strontium gadolinium silver telluride SrGdAgTe3 [No. 63]
functional: r2SCAN+rVV10
mean Bader basin volume (Ag): 22.1 Å³
mean Bader basin volume (Sr): 20.8 Å³
mean Bader basin volume (Gd): 18.6 Å³
mean Bader basin volume (Te): 41.3 Å³

LaIr5 [P6/mmm]
functional: r2SCAN
mean Bader basin volume (La): 19.0 Å³
mean Bader basin volume (Ir): 17.5 Å³

potassium zinc fluoride K6ZnF12 [No. 148]
functional: r2SCAN
mean Bader basin volume (K): 19.4 Å³
mean Bader basin volume (Zn): 7.6 Å³
mean Bader basin volume (F): 16.7 Å³

manganese iron sulfide Mn2FeS4 [No. 74]
functional: r2SCAN
mean Bader basin volume (Mn): 11.8 Å³
mean Bader basin volume (Fe): 10.0 Å³
mean Bader basin volume (S): 24.1 Å³

PbZnBP2O9 [P-1]
functional: r2SCAN
mean Bader basin volume (Pb): 21.6 Å³
mean Bader basin volume (Zn): 9.0 Å³
mean Bader basin volume (B): 1.1 Å³
mean Bader basin volume (P): 2.7 Å³
mean Bader basin volume (O): 14.6 Å³

intermetallic Ti6CuSn2 [No. 189]
functional: r2SCAN
mean Bader basin volume (Ti): 13.5 Å³
mean Bader basin volume (Cu): 21.7 Å³
mean Bader basin volume (Sn): 29.1 Å³

intermetallic Hf2Zr3Co2 [No. 12]
functional: r2SCAN
mean Bader basin volume (Hf): 19.8 Å³
mean Bader basin volume (Zr): 17.7 Å³
mean Bader basin volume (Co): 20.9 Å³

LiYP4O12 (lithium yttrium tetraphosphate) [No. 15]
functional: r2SCAN
mean Bader basin volume (Li): 3.1 Å³
mean Bader basin volume (Y): 12.3 Å³
mean Bader basin volume (P): 2.8 Å³
mean Bader basin volume (O): 16.0 Å³

BaSnGe [P63/mmc]
functional: r2SCAN
mean Bader basin volume (Ba): 30.0 Å³
mean Bader basin volume (Sn): 34.9 Å³
mean Bader basin volume (Ge): 30.8 Å³

intermetallic Y3Mg3Rh2Ir [No. 189]
functional: r2SCAN
mean Bader basin volume (Y): 16.5 Å³
mean Bader basin volume (Mg): 6.9 Å³
mean Bader basin volume (Rh): 36.1 Å³
mean Bader basin volume (Ir): 42.7 Å³

intermetallic MgRh14Ir [No. 123]
functional: r2SCAN
mean Bader basin volume (Mg): 4.8 Å³
mean Bader basin volume (Rh): 14.4 Å³
mean Bader basin volume (Ir): 15.5 Å³

C18H6Br2Cl6N [No. 2]
functional: r2SCAN+rVV10
mean Bader basin volume (C): 9.7 Å³
mean Bader basin volume (H): 6.3 Å³
mean Bader basin volume (N): 16.2 Å³
mean Bader basin volume (Br): 35.6 Å³
mean Bader basin volume (Cl): 30.1 Å³

gallium niobium telluride GaNb4Te8 [No. 160]
functional: r2SCAN+rVV10
mean Bader basin volume (Ga): 18.3 Å³
mean Bader basin volume (Nb): 16.0 Å³
mean Bader basin volume (Te): 33.6 Å³

intermetallic La3TaPd12 [No. 123]
functional: r2SCAN
mean Bader basin volume (La): 18.0 Å³
mean Bader basin volume (Ta): 13.4 Å³
mean Bader basin volume (Pd): 17.9 Å³

lanthanum ruthenium copper germanide La3Ru2Cu2Ge4 [No. 71]
functional: r2SCAN
mean Bader basin volume (La): 22.3 Å³
mean Bader basin volume (Ru): 18.6 Å³
mean Bader basin volume (Cu): 18.9 Å³
mean Bader basin volume (Ge): 20.9 Å³

barium cerium oxide BaCe2O4 [No. 62]
functional: r2SCAN+U
mean Bader basin volume (Ba): 23.6 Å³
mean Bader basin volume (Ce): 18.2 Å³
mean Bader basin volume (O): 15.6 Å³

CrMnPd6 [P4/mmm]
functional: r2SCAN
mean Bader basin volume (Cr): 10.7 Å³
mean Bader basin volume (Mn): 10.8 Å³
mean Bader basin volume (Pd): 16.2 Å³

potassium lithium thorium telluride KLiThTe3 [No. 11]
functional: r2SCAN+rVV10
mean Bader basin volume (K): 23.0 Å³
mean Bader basin volume (Li): 3.9 Å³
mean Bader basin volume (Th): 24.1 Å³
mean Bader basin volume (Te): 52.4 Å³

ordered Na0.75Li0.25At [No. 65]
functional: r2SCAN+rVV10
mean Bader basin volume (Na): 10.4 Å³
mean Bader basin volume (Li): 4.7 Å³
mean Bader basin volume (At): 59.4 Å³

glaserite-type thallous molybdate
functional: r2SCAN
mean Bader basin volume (Tl): 29.6 Å³
mean Bader basin volume (Mo): 11.1 Å³
mean Bader basin volume (O): 17.0 Å³

LaPd5 [Cmmm]
functional: r2SCAN
mean Bader basin volume (La): 17.7 Å³
mean Bader basin volume (Pd): 17.3 Å³

C2SbTi4Zn [No. 187]
functional: r2SCAN
mean Bader basin volume (Ti): 9.9 Å³
mean Bader basin volume (Zn): 22.4 Å³
mean Bader basin volume (C): 13.7 Å³
mean Bader basin volume (Sb): 25.0 Å³

calcium cobalt oxide Ca3Co2O6 [No. 15]
functional: r2SCAN+U
mean Bader basin volume (Ca): 11.2 Å³
mean Bader basin volume (Co): 8.1 Å³
mean Bader basin volume (O): 12.2 Å³

intermetallic Sc3Ag4Al2 [No. 12]
functional: r2SCAN
mean Bader basin volume (Sc): 12.1 Å³
mean Bader basin volume (Ag): 25.9 Å³
mean Bader basin volume (Al): 15.0 Å³

intermetallic Sr3Au2In9 [No. 71]
functional: r2SCAN
mean Bader basin volume (Sr): 20.5 Å³
mean Bader basin volume (Au): 28.2 Å³
mean Bader basin volume (In): 27.8 Å³

C16H20BrN [No. 4]
functional: r2SCAN+rVV10
mean Bader basin volume (C): 9.1 Å³
mean Bader basin volume (H): 6.7 Å³
mean Bader basin volume (N): 15.9 Å³
mean Bader basin volume (Br): 37.2 Å³

VMoB2 [Amm2]
functional: r2SCAN
mean Bader basin volume (V): 8.7 Å³
mean Bader basin volume (Mo): 12.9 Å³
mean Bader basin volume (B): 8.5 Å³

C20H12ClNO4S [No. 2]
functional: r2SCAN+rVV10
mean Bader basin volume (C): 9.5 Å³
mean Bader basin volume (H): 6.2 Å³
mean Bader basin volume (O): 16.8 Å³
mean Bader basin volume (N): 11.3 Å³
mean Bader basin volume (S): 23.8 Å³
mean Bader basin volume (Cl): 29.7 Å³

Ag2TiTe3 [C2/m]
functional: r2SCAN+rVV10
mean Bader basin volume (Ag): 21.2 Å³
mean Bader basin volume (Ti): 11.5 Å³
mean Bader basin volume (Te): 34.3 Å³

BaPdZn2Ga [Imm2]
functional: r2SCAN
mean Bader basin volume (Ba): 26.2 Å³
mean Bader basin volume (Pd): 23.3 Å³
mean Bader basin volume (Zn): 19.0 Å³
mean Bader basin volume (Ga): 21.0 Å³

P2TeY3 [No. 194]
functional: r2SCAN+rVV10
mean Bader basin volume (Y): 15.6 Å³
mean Bader basin volume (P): 31.1 Å³
mean Bader basin volume (Te): 39.1 Å³

AsNaO6Te [No. 163]
functional: r2SCAN
mean Bader basin volume (Na): 8.6 Å³
mean Bader basin volume (As): 6.0 Å³
mean Bader basin volume (Te): 8.7 Å³
mean Bader basin volume (O): 14.7 Å³